First-principles data

compound & symmetry & system & theory & remark & result \\
\hline
AuLu3O6 & P-1, No. 2 & - & rev-vdW-DF2 & doubtful & hole effective mass (harmonic mean over directions) 1.689 m₀ \\
CoNbPb & F-43m, No. 216 & - & rSCAN & - & hole effective mass (harmonic mean over directions) 1.264 m₀ \\
CdNaP & P4/nmm, No. 129 & - & r²SCAN & - & hole effective mass (harmonic mean over directions) 0.234 m₀ \\
NaSTl & P3m1, No. 156 & - & WC & - & hole effective mass (harmonic mean over directions) 0.782 m₀ \\
NaCuF2 & R-3m & - & PBEsol & doubtful & hole effective mass (harmonic mean over directions) 7.529 m₀ \\
ordered Cd0.25Zn0.75Se0.25S0.75 & Amm2, No. 38 & - & r²SCAN+SOC & - & hole effective mass (harmonic mean over directions) 0.393 m₀ \\
ordered Sc0.5Al0.5N & R3m, No. 160 & under an applied pressure of 16 GPa & GLLB-SC & doubtful & hole effective mass (harmonic mean over directions) 3.078 m₀ \\
ordered In0.75Ga0.25S & Pm, No. 6 & - & PBEsol & - & hole effective mass (harmonic mean over directions) 0.406 m₀; shear modulus (VRH average) 22.16 GPa; VRH Young's modulus 54.58 GPa; largest normal-mode wavenumber at the simulation cell's Brillouin-zone center 338.0 cm^-1; formation energy referenced to the Pnnm phases of InS and GaS 9.318 meV per atom; Poisson's ratio (Hill) 0.232 \\
GeIn2MgN4 & I-42m, No. 121 & - & PBEsol & - & hole effective mass (harmonic mean over directions) 0.271 m₀; shear modulus (VRH average) 65.57 GPa; VRH Young's modulus 170.8 GPa; elastic stiffness c11 203.4 GPa; elastic stiffness c12 110.8 GPa \\
Mg2CdZnTe4 & P-4m2 & - & SCAN & - & hole effective mass (harmonic mean over directions) 0.322 m₀ \\
Cs5FH4 & C2/m, No. 12 & - & r²SCAN & doubtful & hole effective mass (harmonic mean over directions) 1.405 m₀ \\
BiFeTe & P2_1/c, No. 14 & - & MS0 & - & hole effective mass (harmonic mean over directions) 0.394 m₀ \\
ordered Mg0.8Hg0.2Se0.2Te0.8 & Imm2, No. 44 & - & LDA & - & hole effective mass (harmonic mean over directions) 0.317 m₀ \\
AuInLiY & F-43m, No. 216 & - & LDA & doubtful: the gap is so narrow that the bands may be inverted & hole effective mass (harmonic mean over directions) 0.284 m₀ \\
Al5Sb3Se3 & Pmm2, No. 25 & - & HLE16 & - & hole effective mass (harmonic mean over directions) 0.331 m₀ \\
SrCaNI & P-3m1 & - & vdW-DF-cx & doubtful & hole effective mass (harmonic mean over directions) 4.103 m₀ \\